Calculated properties

| formula | space group | system | functional | remark | result |
|---|---|---|---|---|---|
| the reaction SiBr2Cl2* → SiBr2Cl* + Cl* on Si-terminated ZrSi2(021) (axes c < a < b) | - | - | harmonic transition-state theory on RPBE//rev-vdW-DF2 | DFT didn't follow the whole path; the reactant is unbound in this method, so this means little | log10 of the forward rate constant in s⁻¹ at 200 °C 6.8; log10 of the forward rate constant in s⁻¹ at 300 °C 7.8; log10 of the forward rate constant in s⁻¹ at 400 °C 8.5 |
| tetragonal SrTiO₃ | - | O-site vacancy next to H in an interstitial position, charge +1, Cs but nearly C2v symmetry, local vibrational mode: the highest of 3 | RPBE at r²SCAN's lattice | the perfect host has unstable modes in r2SCAN; the H fills the vacancy; rough, as the stretch pulls hard on its neighbours | harmonic wavenumber for a supercell of 70 lattice sites with single-k-point sampling 1284 cm^-1 |
| amorphous phase of In-Ga-Zn-O with 1:3:2 cation stoichiometry | - | O atom (bonded to 2 Ga and 1 Zn; 2.92 Å from the defect) at interstitial H (charge +1; as a hydroxyl; nearest metals Ga at 2.4 Å, Zn at 2.6 Å, Ga at 2.7 Å, Ga at 2.9 Å and Zn at 3.0 Å) | LAK on r²SCAN geometries | such values missed their lab check; a learned potential made the glass | ¹⁷O QCC (C_Q) 4.96 MHz |
| Co(iPr-amd)2 adsorbed on Si-terminated CoSi2(111) precovered with 4.0 CH3 per nm² | - | 1.49 nm² cell, iPr-amd: N,N'-diisopropylacetamidinate | rev-vdW-DF2 | - | q_Bader(ads) 0.18 e; adsorbate-induced work function change -0.78 eV; top harmonic vibrational frequency of the adsorbed species 3071 cm^-1 |
| a regular Si atom (as a self-trapping site) near the interface of amorphous HfO2 on amorphous SiO2 | - | 2.9 Å into the amorphous SiO2 from interface 1, at a site bonded to 4 O | HISS | one site in one model; a nearby site is lower; not converged with the cell's size; the same calculation in HSE06 missed its lab check | effective electron correlation energy, U_eff, of the defect in charge state -1 -0.49 eV |
| hydroxylated monoclinic ZrO2(-111), with 4.5 bridging OH per nm² | - | surface Zr atom (bonded to 7 O, and to O of the adsorbate; 1.2 Å below the adsorbate-free surface's top heavy atom) beside intact adsorbed CoCp(CO)2, coverage 0.75 per nm² | r²SCAN ΔSCF on r²SCAN+rVV10 geometries | its lab check passed, but had no case like this; less sure for a transition metal in a compound | Zr 3d5/2 CLS in the initial-state approximation, relative to the substrate peak 0.48 eV |
| O vacancy close to the Ge(001)/GeO₂ interface | - | 2.1 Å into the amorphous GeO2 from interface 1, total charge 0, reaction: Ge-Ge + HF → Ge-F + H-Ge | RPBE + transition-state theory with a kT/h prefactor | one path at one site in one model; not checked against measurements | log10 of the backward rate constant in s⁻¹, including ZPE correction, at 125 °C -4.6; log10 of the backward rate constant in s⁻¹, including ZPE correction, at 400 °C 2.8 |
| hexagonal La₂O₃ | P-3m1, trigonal | Al on the La site next to an O interstitial, charge +1, spin 1/2, about C1 symmetry, nucleus: O with 1 O at 1.34 Å and 5 La at 2.69 to 3.00 Å, 1.34 Å from the atom with the most spin | r²SCAN on HSE06 geometries | - | oxygen-17 quadrupole coupling constant (QCC) -15.2 MHz; site spin magnetisation (Voronoi-cell integration) 0.278 electrons |
| unmodified rhodium (111) | - | ordered monolayer of the alkyne C20H38 (R-C≡CH → RCC* + ½ H2, R = octadecyl), surface density 4.02 molecules per nm², 1 in each cell | r²SCAN+rVV10 on rev-vdW-DF2 geometries | this kind of calculation missed its lab check; such changes were mostly too negative | work function change upon coating -1.45 eV |
| AlN:Be,Ge (25 and 25 cat%, respectively), layered hexagonal structure with the layers fixed flat | - | fully relaxed, single Al₂₄Be₁₂Ge₁₂N₄₈ SQS | r²SCAN+rVV10 | - | cell volume divided by the number of cation sites 19.16 Å³; ratio of lattice constants c/a 1.387 |
| reaction (MeCp)* → cyclo[C(CH₂)CHCHCHCH]* + H* on Ir(100) | - | - | RPBE//rev-vdW-DF2 | not checked against measurements | energy of reaction with all species adsorbed separately -0.30 eV |
| amorphous In-Ga-O with In:Ga = 1:5 | - | O atom (bonded to 1 In and 2 Ga at 1.79 to 2.02 Å), quenched sample no. 3, free of defects | LAK on r²SCAN geometries | such values missed their lab check; a learned potential made the glass | ¹⁷O QCC (C_Q) 5.41 MHz |
| cubic diamond (C) | - | Ag on a lattice site, charge state 0, total spin 3/2, approximate point group Td (-43m) | PBEsol on HSE06 geometries | - | total silver spin population 0.53 electrons; total carbon spin population 2.47 electrons |
| α-cristobalite SiO₂(101) surface with 4.9 single silanol groups per nm² | - | band of the bend of OH bonded to Si (mixed with the Si-O stretch of OH bonded to Si; motion of the slab's own bonds; 2 modes per cell) at the reacting site before the step O-H* + HfCp2Me2 → O-Hf(C5H5)2Me* + CH4, cell area 1.6 nm² | GGA-PBEsol | such values missed their lab check in r2SCAN+rVV10 | intensity-weighted band center in the harmonic approximation 991 cm^-1 |
| H_i near the Si₃N₄/GaN(1-100) interface | - | 3.4 Å into the amorphous Si3N4 from interface 2, bonded to 1 N at charge +1, bonded to 1 Si at charge -1, Fermi level at the VBM of GaN, against H2 molecules | r²SCAN | one site in one model; not checked against measurements | formation energy of the defect with charge q = -1 3.50 eV |
| interstitially incorporated Pd in amorphous Cu₅₀Zr₅₀ | - | largest-void insertion with ionic relaxation, mean of the per-site values | PBEsol on r²SCAN geometries | not checked against measurements; a learned potential made the glass; other atoms move most in some hops | E_sol at the saddle point of the easiest hop, referenced to bulk Pd -0.06 eV |
| Au (111) surface, no adsorbates | - | etch step HCl(g) → Cl (on 3 Au) + H (on 1 Au) (HCl breaking its H-Cl bond), 1.16 nm² surface cell | transition-state theory on RPBE//r²SCAN+rVV10 | not checked against measurements | log10 of the reaction rate per free site (s⁻¹) from the gas at 1 Torr and 25 °C -13.1; log10 of the reaction rate per free site (s⁻¹) from the gas at 1 Torr and 250 °C -6.1; log10 of the reaction rate per free site (s⁻¹) from the gas at 1 Torr and 600 °C -2.2 |
| amorphous phase of In-Ga-Zn-O with 4:1:1 cation stoichiometry | - | O atom (neighbours Ga at 1.89 Å (which has 4 O), Ga at 1.89 Å (4 O), In at 2.27 Å (5 O), In at 2.28 Å (6 O); 2.49 Å from the defect) at an O vacancy (charge +2; the missing O was bonded to 3 In and 1 Ga; nearest metals Ga at 2.3 Å, In at 2.6 Å, In at 2.6 Å, In at 2.6 Å and Zn at 2.7 Å) | LAK ΔSCF on r²SCAN geometries | not checked against measurements; a learned potential made the glass; without the cell's charged background, about 0.2 eV higher per unit of positive charge | oxygen 1s core-level binding energy minus its mean value in the film without defects 1.09 eV |
| coherently strained Al₀.₂₅Ga₀.₇₅N on GaN(0001) | - | N atom (bonded to 4 Ga at 1.93 to 1.97 Å; 3.2 Å from the defect's centre; 4.2 Å into the GaN from the interface at the Ga face (0001) of GaN) at an N vacancy (charge +1; 4.2 Å into the GaN from the interface at the Ga face (0001) of GaN) in a stack | PBEsol ΔSCF on HSE06 geometries | atoms' shifts narrowly missed their lab check; one small model of the interface; the alloy is an ordered stand-in | N 1s XPS peak shift towards higher binding energy from the mean peak position inside defect-free GaN 0.37 eV; N 1s initial-state shift with respect to the average binding energy in the interior of the GaN without the defect 0.49 eV; final-state shift ΔE_fin(N 1s) relative to the defect-free GaN interior mean -0.12 eV |
| the gas-phase oxidative addition IrH(PF3)3 + Si2H6 → IrH(SiH3)2(PF3)3 | - | - | transition-state theory with Eckart tunneling on r²SCAN-D4//ωB97X-D3(BJ) | the same calculation in ωB97M-V missed its lab check on rates; overstated, as the saddle lies below the reactants; may be far slower at low pressure | log₁₀[k∞(100 °C)/(cm³ molec⁻¹ s⁻¹)] -14.6; log₁₀[k∞(200 °C)/(cm³ molec⁻¹ s⁻¹)] -14.7; log₁₀[k∞(300 °C)/(cm³ molec⁻¹ s⁻¹)] -14.8; log₁₀[k∞(400 °C)/(cm³ molec⁻¹ s⁻¹)] -14.9 |
| free-standing (111) slab of polar orthorhombic (Pca21) Hf₀.₅Zr₀.₅O₂ with 6 cation layers | - | polar axis c, Hf and Zr in alternate planes, with 1 × (OH⁻ added on the positive face and H⁺ added on the negative face), doped with 1 Si for Hf per 45 Å² cell, dopants in the outermost cation layer at the polarization's positive face | r²SCAN+rVV10 | this method missed its lab check | Si segregation energy relative to the slab centre (negative if favourable) -1.432 eV per Si |
| clean In₀.₅Ga₀.₅As(110) | - | O atom (bonded to As and 2 Ga of the surface) of reacted O3 (split into O2 (on As and Ga) and O (on As and Ga)), adsorbed at an areal density of 0.69/nm² | r²SCAN ΔSCF on r²SCAN+rVV10 geometries | not checked against measurements; the alloy is an ordered stand-in; other products may be lower | BE(O 1s) − BE(O 1s, O bonded to O in O₃ gas) -6.19 eV; initial-state part of the O 1s XPS chemical shift relative to oxygen bonded to one neighboring oxygen in O₃ vapor -2.40 eV; O 1s final-state shift with respect to O bound to O in gas-phase O₃ -3.79 eV |
| MoS₂ 6-layer with stacking sequence AbA/BcB/AbA/CaC/BcB/CaC | - | stacking notation starts at the bottom, capitals mark anions | r²SCAN+rVV10 | - | lattice constant a (taken from the isolated layer and kept fixed) 3.171 angstrom; electrostatic potential step Δφ across the slab (vacuum above minus below) 58.6 mV; 2D sheet polarization normal to the plane (positive toward the top) 0.519 pC/m |
| the reactant complex of the gas-phase abstraction Mo(PhMe)2 + H → Mo(cyclo[C(CH2)CHCHCHCHCH])(PhMe) + H2 | - | doublet | r²SCAN-D4//ωB97X-D3(BJ) | not checked against measurements | enthalpy change from the free reactants at 298 K -5.7 kJ mol⁻¹ |
| rock-salt MgO | - | B on the Mg site next to Ti on the Mg site, spin-3/2 center with charge 0 and roughly C1 symmetry | DD-PBE0 on HSE06 geometries | a state with opposed spins is lower; the ground state is unsure | total boron spin population 0.68 electrons; total magnesium spin population 0.10 electrons; total oxygen spin population 0.52 electrons; total titanium spin population 1.69 electrons |
| SiH₂I(ads) on Mo₃Si(110) (Si-term., 3.7 PF₃/nm² preadsorbed) | - | surface cell area 1.35 nm² | optB88-vdW//rev-vdW-DF2 | the same calculation in rev-vdW-DF2 missed its lab check on clean surfaces | formation energy relative to SiH₄(g), HI(g) and H₂(g) -1.56 eV |
| Ru | P63/mmc | ordered alloy with Ga on 1 of 16 Ru sites, neutral Ru15Ga cell of symmetry P-6m2, in tension along [0001], other stresses relaxed | r²SCAN | run without spin, though a magnetic state lies lower at the highest stress | dilatation at 15% applied strain in tension 8.4 %; dilatation at 17.5% applied strain in tension 9.8 % |
| amorphous Ga-Zn oxide (Ga:Zn = 1:5) | - | O atom (neighbours Ga at 1.85 Å (which has 4 O), Zn at 1.91 Å (4 O), Zn at 1.93 Å (4 O)), defect-free, quenched sample 2, 1 eV broadening, energy scale calibrated to ZnO's measured peak | LAK with a full core hole on r²SCAN geometries | not checked against measurements; a learned potential made the glass | O K-edge σ_abs at peak 1 of 4 1.05 Mb; O K-edge XAS intensity at the top of peak 2 of 4 (as a cross section) 0.85 Mb; O K-edge XANES peak cross-section (peak 3 of 4) 0.98 Mb; σ_peak (O K-edge, peak 4 of 4) 0.51 Mb |
| short-circuited W(110)/ZrO₂(001)/W(110) capacitor with a polar Pca2_1 film | - | single-domain ferroelectric 10 cation planes thick, misfit taken up by straining bcc W, abrupt interfaces, taking P = 0 for cubic fluorite | PBEsol with a finer k-mesh on r²SCAN+rVV10 geometries | the same calculation in r2SCAN+rVV10 missed its lab check; includes any change in the interface's bonding | ΔφBn on switching P from pointing toward the electrode to pointing away from it -0.29 eV |
| transition state for the gas-phase protolysis reaction SiH(CH₃)₃ + CH₃SH → SiH(CH₃)₂(SCH₃) + CH₄ | - | singlet pathway | ωB97X-D3(BJ) | - | forming H–C bond length 1.31 angstrom; MBO of the forming H–C bond 0.43 |
| 2D NbOFCl of NbOI₂ type with alternating Cl–F bridge order and metal pairing across Cl | - | in a form with the cell's two metals shifted opposite ways, on the polar form's lattice | DFT-LDA | not checked against measurements; it has no polar well | E_tot − E_tot(polar) -0.39 meV per 8-atom cell |
| Al(CH₃)Cl₂* → AlCl₂* + CH₃* on Al-terminated NiAl(100) | - | - | harmonic transition-state theory on optB88-vdW//rev-vdW-DF2 | the same calculation in rev-vdW-DF2 missed its lab check on barriers | log10 of the forward rate constant in s⁻¹ at 200 °C 5.7; log10 of the forward rate constant in s⁻¹ at 300 °C 6.9; log10 of the forward rate constant in s⁻¹ at 400 °C 7.7; log10 of the reverse rate constant in s⁻¹ at 300 °C, per site at unit coverages 7.5; log10 of the reaction probability per incident gas molecule at 300 °C 0.0 |